First-principles data

According to LDA, KTlCl<sub>2</sub> (Fm-3m) has an effective mass of electrons of 0.48 m_0.